Relaxed structures from a DFT study of the reaction O-H* + O-SnCl3* → (O)2SnCl2* + HCl (later ligand exchange; following O-H* + SnCl4 → O-SnCl3* + HCl; the grafted Sn is bonded to one O and one OH of the surface) on amorphous SiO2 with 4.1 OH per nm²

They can include metastable forms and reference structures, such as a clean host or a free molecule. Learned potentials proposed many of the starting structures, and made any amorphous part.

A slab (Cl3H11O60Si29Sn), relaxed in r2SCAN+rVV10 with the first 34 atoms held:
104
Lattice="12.0481 0 0 -0.1842 12.0409 0 0 0 25" pbc="T T F"
H 6.495 8.504 6
H 1.397 2.37 6.221
H 5.891 4.253 6.189
H 11.44 11.547 6.235
O 0.269 11.591 6.618
O 0.771 2.226 6.933
O 8.161 3.645 7.092
H 10.633 4.226 7.212
Si 6.606 3.958 7.436
Si 6.571 8.685 7.449
Si 0.771 0.764 7.654
O 7.192 10.182 7.744
H 2.94 4.14 7.884
Si 9.444 3.98 8.027
O 5.941 2.668 8.148
O 7.549 7.546 8.092
O 5.076 8.57 8.086
O 2.237 0.405 8.21
O 6.488 5.182 8.481
O 9.145 0.083 8.704
O 11.695 0.874 8.784
O 9.067 5.368 8.81
O 3.884 10.753 8.875
O 9.703 2.679 8.951
Si 7.654 6.183 8.968
Si 7.948 10.878 9.001
Si 3.326 0.06 9.347
Si 10.2 1.178 9.301
Si 4.285 9.267 9.312
O 8.806 9.659 9.647
O 2.968 8.441 9.835
O 6.863 11.426 10.101
O 5.329 9.28 10.562
O 2.308 11.819 10.685
Si 3.009 4.288 9.331
O 2.993 5.884 9.469
O 4.472 1.164 9.661
Si 5.366 2.515 9.67
O 4.382 3.746 9.988
O 1.802 3.573 10.149
O 7.317 6.418 10.535
Si 2.847 7.022 10.573
O 6.531 2.626 10.809
O 10.348 1.088 10.903
Si 9.2 9.469 11.213
O 1.402 6.808 11.284
O 10.693 9.977 11.488
O 11.729 3.261 11.566
O 4.133 7.027 11.575
Si 1.297 3.302 11.668
O 8.997 7.957 11.714
Si 7.108 11.487 11.705
O 9.047 3.172 11.789
Si 10.452 2.344 11.929
Si 4.957 8.401 11.909
O 7.958 0.86 12.041
Si 7.608 2.434 12.013
Si 7.65 7.084 11.963
Si 2.013 0.278 12.144
O 8.187 10.363 12.101
O 1.954 1.912 12.225
O 0.338 11.774 12.368
O 6.404 8 12.489
O 1.693 4.578 12.621
Si 1.176 6.122 12.74
O 5.866 11.312 12.726
O 3.959 9.254 12.845
Si 11.434 10.56 12.799
O 7.929 6.051 13.17
O 11.708 6.142 13.341
O 2.767 11.621 13.272
O 10.721 1.8 13.418
O 0.241 9.302 13.352
O 7.126 2.763 13.523
O 1.963 7.155 13.732
O 10.365 11.2 13.856
Si 3.372 10.274 13.958
Si 1.179 8.451 14.368
Si 5.954 11.276 14.378
Si 10.294 0.656 14.482
H 8.023 10.42 14.511
Si 8.229 6.475 14.722
O 9.702 7.185 14.739
O 8.742 0.94 14.816
Si 11.196 6.612 14.828
O 6.221 0.73 14.945
Si 7.38 1.852 14.872
O 2.288 9.492 14.886
O 7.138 10.265 14.863
O 4.578 10.668 14.938
H 7.036 8.366 15.132
O 7.114 7.426 15.361
O 0.15 7.759 15.424
O 8.333 5.128 15.634
Cl 1.813 3.148 15.656
O 11.215 0.718 15.804
O 11.169 5.326 15.828
H 9.233 4.953 15.946
H 7.523 3.704 16.063
O 7.323 2.756 16.185
H 10.945 1.268 16.545
Sn 0.399 4.383 16.953
Cl 11.027 3.052 18.189
Cl 1.52 5.857 18.287

A slab (Cl3H11O60Si29Sn), relaxed in r2SCAN+rVV10 with the first 34 atoms held:
104
Lattice="12.0481 0 0 -0.1842 12.0409 0 0 0 25" pbc="T T F"
H 6.495 8.504 6
H 1.397 2.37 6.221
H 5.891 4.253 6.189
H 11.44 11.547 6.235
O 0.269 11.591 6.618
O 0.771 2.226 6.933
O 8.161 3.645 7.092
H 10.633 4.226 7.212
Si 6.606 3.958 7.436
Si 6.571 8.685 7.449
Si 0.771 0.764 7.654
O 7.192 10.182 7.744
H 2.94 4.14 7.884
Si 9.444 3.98 8.027
O 5.941 2.668 8.148
O 7.549 7.546 8.092
O 5.076 8.57 8.086
O 2.237 0.405 8.21
O 6.488 5.182 8.481
O 9.145 0.083 8.704
O 11.695 0.874 8.784
O 9.067 5.368 8.81
O 3.884 10.753 8.875
O 9.703 2.679 8.951
Si 7.654 6.183 8.968
Si 7.948 10.878 9.001
Si 3.326 0.06 9.347
Si 10.2 1.178 9.301
Si 4.285 9.267 9.312
O 8.806 9.659 9.647
O 2.968 8.441 9.835
O 6.863 11.426 10.101
O 5.329 9.28 10.562
O 2.308 11.819 10.685
Si 3.01 4.289 9.332
O 2.992 5.885 9.471
O 4.471 1.165 9.661
Si 5.367 2.516 9.671
O 4.383 3.748 9.987
O 1.805 3.574 10.152
O 7.316 6.418 10.535
Si 2.846 7.022 10.576
O 6.53 2.625 10.812
O 10.35 1.089 10.902
Si 9.201 9.469 11.212
O 1.404 6.807 11.291
O 10.694 9.976 11.487
O 11.729 3.265 11.563
O 4.133 7.028 11.576
Si 1.297 3.303 11.669
O 8.998 7.956 11.712
Si 7.11 11.488 11.705
O 9.047 3.174 11.784
Si 10.452 2.348 11.926
Si 4.958 8.402 11.91
O 7.962 0.86 12.042
Si 7.61 2.434 12.014
Si 7.65 7.084 11.962
Si 2.014 0.279 12.143
O 8.188 10.362 12.1
O 1.952 1.912 12.226
O 0.34 11.773 12.368
O 6.405 8.002 12.488
O 1.692 4.576 12.628
Si 1.177 6.12 12.748
O 5.869 11.315 12.727
O 3.963 9.256 12.847
Si 11.435 10.559 12.799
O 7.929 6.052 13.169
O 2.77 11.623 13.27
O 10.723 1.805 13.414
O 11.71 6.142 13.35
O 0.243 9.301 13.351
O 7.136 2.761 13.526
O 1.965 7.156 13.736
O 10.365 11.2 13.854
Si 3.375 10.278 13.958
Si 1.182 8.454 14.369
Si 5.96 11.277 14.379
Si 10.307 0.658 14.48
H 8.028 10.418 14.514
Si 8.229 6.48 14.721
O 9.699 7.199 14.73
O 8.758 0.946 14.826
Si 11.191 6.626 14.83
O 6.236 0.729 14.949
Si 7.394 1.853 14.877
O 2.291 9.496 14.886
O 7.141 10.262 14.861
O 4.581 10.673 14.938
H 7.033 8.366 15.133
O 7.111 7.426 15.36
O 0.151 7.766 15.427
O 8.342 5.134 15.633
O 11.25 0.712 15.786
Cl 1.956 3.411 15.803
O 11.153 5.349 15.845
H 9.244 4.962 15.94
H 7.535 3.707 16.067
O 7.33 2.76 16.188
H 11.04 1.319 16.503
Sn 0.375 4.493 17.043
Cl 11.039 3.026 18.161
Cl 1.277 6.012 18.487

A slab (Cl3H11O60Si29Sn), relaxed in r2SCAN+rVV10 with the first 34 atoms held:
104
Lattice="12.0481 0 0 -0.1842 12.0409 0 0 0 25" pbc="T T F"
H 6.495 8.504 6
H 1.397 2.37 6.221
H 5.891 4.253 6.189
H 11.44 11.547 6.235
O 0.269 11.591 6.618
O 0.771 2.226 6.933
O 8.161 3.645 7.092
H 10.633 4.226 7.212
Si 6.606 3.958 7.436
Si 6.571 8.685 7.449
Si 0.771 0.764 7.654
O 7.192 10.182 7.744
H 2.94 4.14 7.884
Si 9.444 3.98 8.027
O 5.941 2.668 8.148
O 7.549 7.546 8.092
O 5.076 8.57 8.086
O 2.237 0.405 8.21
O 6.488 5.182 8.481
O 9.145 0.083 8.704
O 11.695 0.874 8.784
O 9.067 5.368 8.81
O 3.884 10.753 8.875
O 9.703 2.679 8.951
Si 7.654 6.183 8.968
Si 7.948 10.878 9.001
Si 3.326 0.06 9.347
Si 10.2 1.178 9.301
Si 4.285 9.267 9.312
O 8.806 9.659 9.647
O 2.968 8.441 9.835
O 6.863 11.426 10.101
O 5.329 9.28 10.562
O 2.308 11.819 10.685
Si 3.014 4.297 9.331
O 3.011 5.893 9.461
O 4.47 1.165 9.66
Si 5.364 2.515 9.666
O 4.384 3.748 9.987
O 1.808 3.599 10.161
O 7.327 6.406 10.543
Si 2.85 7.021 10.573
O 6.535 2.627 10.794
O 10.354 1.092 10.901
Si 9.196 9.47 11.216
O 1.406 6.785 11.282
O 10.686 9.985 11.501
O 11.733 3.274 11.556
O 4.131 7.032 11.581
Si 1.299 3.311 11.675
O 8.997 7.956 11.716
Si 7.111 11.493 11.704
O 9.051 3.184 11.76
Si 10.455 2.358 11.916
Si 4.959 8.405 11.911
O 7.969 0.867 12.029
Si 7.618 2.44 11.987
Si 7.652 7.08 11.971
Si 2.014 0.283 12.142
O 8.181 10.363 12.101
O 1.953 1.917 12.219
O 0.338 11.782 12.366
O 6.406 8.001 12.483
O 1.686 4.573 12.655
O 5.868 11.339 12.728
Si 1.18 6.124 12.75
O 3.971 9.265 12.849
Si 11.434 10.57 12.808
O 7.922 6.069 13.205
O 2.77 11.628 13.268
O 10.715 1.822 13.408
O 11.714 6.145 13.359
O 0.246 9.313 13.355
O 7.135 2.777 13.494
O 1.97 7.171 13.721
O 10.378 11.218 13.875
Si 3.381 10.286 13.959
Si 1.19 8.464 14.368
Si 5.956 11.311 14.38
Si 10.311 0.682 14.483
H 8.051 10.531 14.591
Si 8.212 6.558 14.743
O 9.699 7.245 14.722
O 8.748 0.944 14.808
Si 7.401 1.868 14.838
Si 11.18 6.66 14.82
O 6.224 0.769 14.938
O 2.299 9.503 14.886
O 7.153 10.323 14.874
O 4.585 10.693 14.937
H 7.095 8.516 15.128
O 7.129 7.568 15.342
O 0.162 7.769 15.422
O 8.277 5.262 15.718
O 11.229 0.771 15.802
O 11.067 5.373 15.848
H 7.36 3.781 15.879
O 7.383 2.836 16.114
H 11.864 4.944 16.177
H 11.029 1.462 16.443
Sn 9.16 5.128 17.475
Cl 10.499 3.281 17.956
Cl 10.032 7.118 18.242
Cl 7.336 4.781 18.843

A slab (Cl3H11O60Si29Sn), relaxed in r2SCAN+rVV10 with the first 34 atoms held:
104
Lattice="12.0481 0 0 -0.1842 12.0409 0 0 0 25" pbc="T T F"
H 6.495 8.504 6
H 1.397 2.37 6.221
H 5.891 4.253 6.189
H 11.44 11.547 6.236
O 0.269 11.59 6.618
O 0.771 2.226 6.933
O 8.161 3.645 7.092
H 10.634 4.226 7.212
Si 6.606 3.958 7.436
Si 6.571 8.685 7.449
Si 0.771 0.764 7.654
O 7.192 10.182 7.744
H 2.94 4.14 7.884
Si 9.444 3.98 8.027
O 5.941 2.668 8.148
O 7.549 7.546 8.092
O 5.076 8.57 8.086
O 2.237 0.405 8.21
O 6.488 5.182 8.481
O 9.145 0.083 8.704
O 11.695 0.874 8.784
O 9.067 5.368 8.81
O 3.884 10.753 8.875
O 9.703 2.679 8.951
Si 7.654 6.183 8.968
Si 7.948 10.878 9
Si 3.326 0.06 9.346
Si 10.2 1.178 9.301
Si 4.285 9.267 9.312
O 8.806 9.659 9.647
O 2.968 8.441 9.835
O 6.863 11.426 10.101
O 5.329 9.28 10.562
O 2.308 11.819 10.685
Si 3.013 4.296 9.33
O 3.005 5.891 9.461
O 4.472 1.164 9.661
Si 5.363 2.517 9.669
O 4.386 3.751 9.987
O 1.81 3.582 10.15
O 7.312 6.436 10.525
Si 2.847 7.02 10.576
O 6.523 2.619 10.82
O 10.328 1.091 10.904
Si 9.202 9.471 11.213
O 1.408 6.787 11.287
O 11.732 3.264 11.537
O 10.683 10.006 11.491
O 4.139 7.025 11.572
Si 1.302 3.307 11.668
O 9.002 7.962 11.718
Si 7.102 11.48 11.703
O 9.037 3.172 11.783
Si 10.454 2.36 11.915
Si 4.963 8.396 11.912
Si 7.604 2.438 12.015
Si 7.657 7.08 11.958
Si 2.01 0.282 12.142
O 7.929 0.857 12.088
O 8.185 10.363 12.104
O 1.96 1.915 12.218
O 0.327 11.801 12.365
O 6.41 7.992 12.497
O 1.699 4.568 12.636
O 5.855 11.275 12.712
Si 1.17 6.112 12.753
Si 11.425 10.586 12.804
O 3.965 9.245 12.853
O 7.946 5.998 13.108
O 11.702 6.116 13.338
O 0.238 9.334 13.342
O 2.76 11.611 13.267
O 10.726 1.827 13.401
O 7.129 2.771 13.542
O 1.94 7.172 13.728
O 10.354 11.236 13.863
Si 3.353 10.26 13.958
Si 1.142 8.456 14.37
H 7.99 10.28 14.392
Si 5.953 11.211 14.356
Si 10.348 0.699 14.49
Si 8.255 6.283 14.689
Si 7.392 1.813 14.828
O 9.696 7.035 14.773
O 7.141 10.219 14.848
O 6.26 0.678 14.914
O 8.811 1.053 14.898
Si 11.223 6.537 14.856
O 2.268 9.49 14.887
O 4.565 10.662 14.938
H 7.074 8.133 15.275
O 8.316 4.843 15.411
O 7.121 7.177 15.407
O 0.089 7.789 15.403
O 11.314 0.751 15.774
O 11.445 5.232 15.789
O 7.153 2.672 16.229
H 11.196 1.482 16.389
H 11.382 5.374 16.74
H 6.461 2.312 16.796
Sn 8.269 4.409 17.3
Cl 9.771 2.756 17.962
Cl 9.382 6.269 18.206
Cl 6.314 4.414 18.537

A slab (Cl2H10O60Si29Sn), relaxed in r2SCAN+rVV10 with the first 34 atoms held:
102
Lattice="12.0481 0 0 -0.1842 12.0409 0 0 0 25" pbc="T T F"
H 6.495 8.504 6
H 1.397 2.37 6.221
H 5.891 4.253 6.189
H 11.44 11.547 6.236
O 0.269 11.59 6.618
O 0.771 2.226 6.933
O 8.161 3.645 7.092
H 10.634 4.226 7.212
Si 6.606 3.958 7.436
Si 6.571 8.685 7.449
Si 0.771 0.764 7.654
O 7.192 10.182 7.744
H 2.94 4.14 7.884
Si 9.444 3.98 8.027
O 5.941 2.668 8.148
O 7.549 7.546 8.092
O 5.076 8.57 8.086
O 2.237 0.405 8.21
O 6.488 5.182 8.481
O 9.145 0.083 8.704
O 11.695 0.874 8.784
O 9.067 5.368 8.81
O 3.884 10.753 8.875
O 9.703 2.679 8.951
Si 7.654 6.183 8.968
Si 7.948 10.878 9
Si 3.326 0.06 9.346
Si 10.2 1.178 9.301
Si 4.285 9.267 9.312
O 8.806 9.659 9.647
O 2.968 8.441 9.835
O 6.863 11.426 10.101
O 5.329 9.28 10.562
O 2.308 11.819 10.685
Si 3.009 4.291 9.331
O 2.996 5.888 9.457
O 4.472 1.166 9.661
Si 5.365 2.518 9.674
O 4.385 3.752 9.986
O 1.809 3.575 10.157
O 7.317 6.417 10.535
Si 2.847 7.017 10.572
O 6.514 2.625 10.838
O 10.33 1.084 10.903
Si 9.214 9.476 11.21
O 1.411 6.782 11.288
O 10.704 9.979 11.499
O 11.729 3.255 11.552
O 4.143 7.017 11.562
Si 1.299 3.298 11.674
O 9.001 7.965 11.7
Si 7.106 11.478 11.701
O 9.035 3.171 11.773
Si 10.446 2.352 11.916
Si 4.953 8.397 11.905
Si 7.602 2.439 12.033
Si 7.652 7.099 11.953
Si 2.015 0.269 12.149
O 7.921 0.858 12.088
O 8.206 10.377 12.099
O 1.948 1.902 12.227
O 0.342 11.764 12.388
O 6.406 8.012 12.482
O 1.695 4.56 12.642
O 5.853 11.25 12.694
Si 1.181 6.11 12.755
O 3.944 9.236 12.839
Si 11.44 10.546 12.823
O 7.942 6.088 13.173
O 2.775 11.609 13.272
O 10.697 1.811 13.406
O 11.72 6.139 13.355
O 0.235 9.288 13.38
O 7.183 2.776 13.573
O 1.982 7.155 13.722
O 10.363 11.194 13.876
Si 3.363 10.252 13.958
Si 5.954 11.228 14.34
Si 1.179 8.423 14.388
Si 10.341 0.662 14.483
H 8.041 10.408 14.46
Si 8.255 6.574 14.707
O 9.732 7.239 14.72
O 7.165 10.257 14.836
O 6.24 0.693 14.867
O 8.797 0.939 14.89
Si 7.414 1.792 14.879
Si 11.2 6.577 14.858
O 2.285 9.48 14.894
O 4.588 10.632 14.927
H 7.056 8.483 15.134
Cl 4.763 4.878 15.193
O 7.135 7.534 15.339
O 0.172 7.717 15.443
O 8.285 5.258 15.655
O 11.336 0.739 15.75
O 11.169 5.289 15.833
H 10.28 4.994 16.068
H 11.479 1.583 16.182
O 7.274 2.646 16.231
Sn 6.668 4.474 16.399
Cl 6.443 4.971 18.613

A slab (Cl2H10O60Si29Sn), relaxed in r2SCAN+rVV10 with the first 34 atoms held:
102
Lattice="12.0481 0 0 -0.1842 12.0409 0 0 0 25" pbc="T T F"
H 6.495 8.504 6
H 1.397 2.37 6.221
H 5.891 4.253 6.189
H 11.44 11.547 6.236
O 0.269 11.59 6.618
O 0.771 2.226 6.933
O 8.161 3.645 7.092
H 10.634 4.226 7.212
Si 6.606 3.958 7.436
Si 6.571 8.685 7.449
Si 0.771 0.764 7.654
O 7.192 10.182 7.744
H 2.94 4.14 7.884
Si 9.444 3.98 8.027
O 5.941 2.668 8.148
O 7.549 7.546 8.092
O 5.076 8.57 8.086
O 2.237 0.405 8.21
O 6.488 5.182 8.481
O 9.145 0.083 8.704
O 11.695 0.874 8.784
O 9.067 5.368 8.81
O 3.884 10.753 8.875
O 9.703 2.679 8.951
Si 7.654 6.183 8.968
Si 7.948 10.878 9
Si 3.326 0.06 9.346
Si 10.2 1.178 9.301
Si 4.285 9.267 9.312
O 8.806 9.659 9.647
O 2.968 8.441 9.835
O 6.863 11.426 10.101
O 5.329 9.28 10.562
O 2.308 11.819 10.685
Si 3.007 4.292 9.332
O 2.993 5.888 9.459
O 4.473 1.166 9.662
Si 5.365 2.519 9.675
O 4.383 3.752 9.986
O 1.806 3.578 10.158
O 7.317 6.421 10.534
Si 2.847 7.018 10.574
O 6.514 2.63 10.839
O 10.33 1.084 10.904
Si 9.214 9.477 11.209
O 1.412 6.787 11.295
O 10.705 9.984 11.49
O 11.73 3.252 11.558
O 4.145 7.017 11.562
Si 1.299 3.3 11.677
O 9.002 7.967 11.703
Si 7.106 11.477 11.7
O 9.037 3.168 11.783
Si 10.448 2.347 11.922
Si 4.954 8.396 11.904
Si 7.601 2.437 12.036
Si 7.653 7.099 11.953
Si 2.018 0.274 12.148
O 7.919 0.857 12.082
O 8.209 10.378 12.1
O 1.955 1.906 12.225
O 0.343 11.772 12.384
O 6.406 8.012 12.484
O 1.694 4.563 12.643
O 5.853 11.246 12.694
Si 1.181 6.112 12.762
O 3.941 9.235 12.837
Si 11.448 10.547 12.81
O 7.944 6.084 13.168
O 2.777 11.612 13.271
O 10.703 1.8 13.409
O 11.721 6.15 13.361
O 0.253 9.29 13.353
O 7.182 2.765 13.578
O 1.985 7.154 13.73
O 10.377 11.182 13.881
Si 3.363 10.254 13.954
Si 5.953 11.22 14.34
Si 1.183 8.429 14.378
H 8.024 10.373 14.41
Si 10.337 0.658 14.481
Si 8.259 6.553 14.706
O 9.73 7.229 14.723
O 7.164 10.244 14.83
O 6.23 0.683 14.872
O 8.782 0.894 14.864
Si 7.413 1.773 14.878
Si 11.207 6.589 14.869
O 2.281 9.49 14.893
O 4.587 10.624 14.928
H 7.051 8.452 15.14
Cl 4.765 4.852 15.278
O 7.137 7.506 15.349
O 0.164 7.752 15.437
O 8.298 5.228 15.637
O 11.314 0.898 15.743
O 11.232 5.332 15.875
H 10.388 4.9 16.041
O 7.295 2.616 16.238
H 11.353 0.251 16.448
Sn 6.704 4.448 16.427
Cl 6.544 4.941 18.648

A slab (Cl2H10O60Si29Sn), relaxed in r2SCAN+rVV10 with the first 34 atoms held:
102
Lattice="12.0481 0 0 -0.1842 12.0409 0 0 0 25" pbc="T T F"
H 6.495 8.504 6
H 1.397 2.37 6.221
H 5.891 4.253 6.189
H 11.44 11.547 6.236
O 0.269 11.59 6.618
O 0.771 2.226 6.933
O 8.161 3.645 7.092
H 10.634 4.226 7.212
Si 6.606 3.958 7.436
Si 6.571 8.685 7.449
Si 0.771 0.764 7.654
O 7.192 10.182 7.744
H 2.94 4.14 7.884
Si 9.444 3.98 8.027
O 5.941 2.668 8.148
O 7.549 7.546 8.092
O 5.076 8.57 8.086
O 2.237 0.405 8.21
O 6.488 5.182 8.481
O 9.145 0.083 8.704
O 11.695 0.874 8.784
O 9.067 5.368 8.81
O 3.884 10.753 8.875
O 9.703 2.679 8.951
Si 7.654 6.183 8.968
Si 7.948 10.878 9
Si 3.326 0.06 9.346
Si 10.2 1.178 9.301
Si 4.285 9.267 9.312
O 8.806 9.659 9.647
O 2.968 8.441 9.835
O 6.863 11.426 10.101
O 5.329 9.28 10.562
O 2.308 11.819 10.685
Si 3.005 4.292 9.332
O 2.99 5.888 9.461
O 4.472 1.165 9.661
Si 5.365 2.518 9.675
O 4.379 3.749 9.986
O 1.799 3.586 10.159
O 7.313 6.437 10.527
Si 2.849 7.019 10.575
O 6.513 2.624 10.838
O 10.327 1.087 10.904
Si 9.218 9.478 11.207
O 1.413 6.792 11.298
O 10.705 9.999 11.48
O 11.721 3.254 11.563
O 4.147 7.017 11.563
Si 1.291 3.303 11.676
O 9.01 7.968 11.707
Si 7.106 11.469 11.703
O 9.025 3.159 11.807
Si 10.44 2.344 11.931
Si 4.96 8.395 11.906
Si 7.586 2.43 12.048
Si 7.659 7.099 11.951
Si 2.024 0.28 12.147
O 7.913 0.85 12.088
O 8.212 10.374 12.099
O 1.957 1.913 12.223
O 0.349 11.782 12.386
O 6.409 8.003 12.494
O 1.684 4.566 12.648
O 5.863 11.219 12.704
Si 1.176 6.117 12.761
O 3.936 9.233 12.83
Si 11.442 10.565 12.803
O 7.959 6.043 13.122
O 0.245 9.299 13.333
O 2.791 11.623 13.267
O 10.715 1.794 13.413
O 11.715 6.144 13.369
O 7.124 2.75 13.576
O 1.967 7.16 13.741
Si 3.369 10.259 13.947
O 10.372 11.199 13.87
Si 1.173 8.456 14.365
H 8.029 10.306 14.438
Si 5.968 11.182 14.352
Si 10.319 0.659 14.492
Si 8.281 6.378 14.686
O 9.717 7.146 14.755
O 6.228 0.648 14.88
O 8.777 0.97 14.874
Si 7.363 1.783 14.884
Si 11.222 6.601 14.873
O 2.276 9.506 14.881
O 7.164 10.196 14.85
O 4.591 10.599 14.93
H 7.068 8.206 15.249
O 8.446 4.955 15.408
O 7.148 7.255 15.417
O 0.148 7.795 15.433
O 11.264 0.729 15.798
O 11.274 5.354 15.913
O 7.174 2.563 16.278
H 11.096 1.429 16.435
H 0.019 5.254 16.443
Sn 8.155 4.027 17.051
Cl 10.05 3.142 18.031
Cl 6.952 5.156 18.623

A slab (Cl2H10O60Si29Sn), relaxed in r2SCAN+rVV10 with the first 34 atoms held:
102
Lattice="12.0481 0 0 -0.1842 12.0409 0 0 0 25" pbc="T T F"
H 6.495 8.504 6
H 1.397 2.37 6.221
H 5.891 4.253 6.189
H 11.44 11.547 6.236
O 0.269 11.59 6.618
O 0.771 2.226 6.933
O 8.161 3.645 7.092
H 10.634 4.226 7.212
Si 6.606 3.958 7.436
Si 6.571 8.685 7.449
Si 0.771 0.764 7.654
O 7.192 10.182 7.744
H 2.94 4.14 7.884
Si 9.444 3.98 8.027
O 5.941 2.668 8.148
O 7.549 7.546 8.092
O 5.076 8.57 8.086
O 2.237 0.405 8.21
O 6.488 5.182 8.481
O 9.145 0.083 8.704
O 11.695 0.874 8.784
O 9.067 5.368 8.81
O 3.884 10.753 8.875
O 9.703 2.679 8.951
Si 7.654 6.183 8.968
Si 7.948 10.878 9
Si 3.326 0.06 9.346
Si 10.2 1.178 9.301
Si 4.285 9.267 9.312
O 8.806 9.659 9.647
O 2.968 8.441 9.835
O 6.863 11.426 10.101
O 5.329 9.28 10.562
O 2.308 11.819 10.685
Si 3.008 4.292 9.331
O 2.996 5.888 9.456
O 4.472 1.166 9.661
Si 5.365 2.518 9.674
O 4.384 3.752 9.986
O 1.807 3.577 10.157
O 7.316 6.418 10.535
Si 2.848 7.017 10.572
O 6.514 2.628 10.838
O 10.33 1.084 10.904
Si 9.214 9.476 11.21
O 1.412 6.782 11.289
O 10.705 9.978 11.498
O 11.729 3.253 11.555
O 4.144 7.017 11.562
Si 1.299 3.298 11.674
O 9.001 7.965 11.7
Si 7.107 11.477 11.702
O 9.035 3.171 11.771
Si 10.445 2.351 11.917
Si 4.953 8.397 11.905
Si 7.602 2.44 12.032
Si 7.651 7.099 11.953
Si 2.015 0.269 12.149
O 7.919 0.859 12.086
O 8.209 10.379 12.097
O 1.95 1.903 12.226
O 0.341 11.765 12.386
O 6.406 8.013 12.482
O 1.695 4.56 12.643
O 5.855 11.248 12.697
Si 1.182 6.11 12.756
O 3.943 9.236 12.839
Si 11.443 10.545 12.82
O 7.941 6.088 13.173
O 2.774 11.609 13.272
O 10.693 1.81 13.407
O 11.72 6.14 13.355
O 0.241 9.288 13.374
O 7.187 2.778 13.573
O 1.983 7.153 13.723
O 10.37 11.192 13.879
Si 3.362 10.252 13.957
Si 5.952 11.231 14.343
Si 1.18 8.423 14.387
Si 10.34 0.659 14.483
H 8.051 10.445 14.532
Si 8.254 6.575 14.706
O 9.731 7.239 14.719
O 6.235 0.698 14.865
O 8.792 0.926 14.884
Si 7.415 1.791 14.876
Si 11.2 6.579 14.857
O 2.286 9.479 14.895
O 7.159 10.262 14.851
O 4.586 10.632 14.927
H 7.057 8.483 15.133
Cl 4.765 4.872 15.223
O 7.135 7.535 15.339
O 0.171 7.72 15.441
O 8.286 5.259 15.656
O 11.328 0.739 15.755
O 11.17 5.291 15.833
H 10.281 4.997 16.07
H 11.431 1.572 16.217
O 7.288 2.642 16.231
Sn 6.679 4.469 16.412
Cl 6.478 4.957 18.63

A slab (Cl2H10O60Si29Sn), relaxed in r2SCAN+rVV10 with the first 34 atoms held:
102
Lattice="12.0481 0 0 -0.1842 12.0409 0 0 0 25" pbc="T T F"
H 6.495 8.504 6
H 1.397 2.37 6.221
H 5.891 4.253 6.189
H 11.44 11.547 6.236
O 0.269 11.59 6.618
O 0.771 2.226 6.933
O 8.161 3.645 7.092
H 10.634 4.226 7.212
Si 6.606 3.958 7.436
Si 6.571 8.685 7.449
Si 0.771 0.764 7.654
O 7.192 10.182 7.744
H 2.94 4.14 7.884
Si 9.444 3.98 8.027
O 5.941 2.668 8.148
O 7.549 7.546 8.092
O 5.076 8.57 8.086
O 2.237 0.405 8.21
O 6.488 5.182 8.481
O 9.145 0.083 8.704
O 11.695 0.874 8.784
O 9.067 5.368 8.81
O 3.884 10.753 8.875
O 9.703 2.679 8.951
Si 7.654 6.183 8.968
Si 7.948 10.878 9
Si 3.326 0.06 9.346
Si 10.2 1.178 9.301
Si 4.285 9.267 9.312
O 8.806 9.659 9.647
O 2.968 8.441 9.835
O 6.863 11.426 10.101
O 5.329 9.28 10.562
O 2.308 11.819 10.685
Si 3.008 4.291 9.331
O 2.994 5.887 9.457
O 4.472 1.166 9.662
Si 5.365 2.518 9.674
O 4.385 3.752 9.986
O 1.808 3.575 10.157
O 7.316 6.418 10.534
Si 2.847 7.017 10.572
O 6.514 2.626 10.839
O 10.329 1.083 10.903
Si 9.214 9.475 11.209
O 1.411 6.783 11.29
O 10.706 9.977 11.496
O 11.729 3.253 11.554
O 4.144 7.017 11.562
Si 1.298 3.297 11.674
O 9.001 7.964 11.7
Si 7.107 11.476 11.701
O 9.035 3.17 11.774
Si 10.445 2.35 11.918
Si 4.953 8.397 11.905
Si 7.602 2.438 12.034
Si 7.651 7.099 11.952
Si 2.015 0.269 12.149
O 7.919 0.857 12.089
O 8.208 10.377 12.098
O 1.949 1.902 12.227
O 0.342 11.763 12.386
O 6.406 8.012 12.482
O 1.694 4.56 12.642
O 5.854 11.247 12.696
Si 1.18 6.11 12.756
O 3.943 9.235 12.839
Si 11.443 10.543 12.819
O 7.94 6.086 13.171
O 2.774 11.608 13.273
O 10.697 1.807 13.407
O 11.719 6.141 13.353
O 0.24 9.285 13.374
O 7.185 2.775 13.576
O 1.982 7.152 13.725
O 10.368 11.19 13.875
Si 3.362 10.251 13.958
Si 5.953 11.226 14.342
Si 1.179 8.422 14.387
Si 10.343 0.657 14.483
H 8.044 10.414 14.487
Si 8.252 6.57 14.705
O 9.727 7.238 14.719
O 7.161 10.253 14.842
O 6.24 0.691 14.867
O 8.798 0.932 14.889
Si 7.416 1.788 14.879
Si 11.197 6.578 14.856
O 2.284 9.479 14.895
O 4.587 10.63 14.928
H 7.052 8.476 15.135
Cl 4.755 4.865 15.234
O 7.129 7.527 15.338
O 0.168 7.719 15.441
O 8.285 5.254 15.653
O 11.336 0.729 15.751
O 11.168 5.289 15.829
H 10.279 4.995 16.067
H 11.441 1.56 16.22
O 7.283 2.639 16.235
Sn 6.678 4.467 16.412
Cl 6.483 4.962 18.629
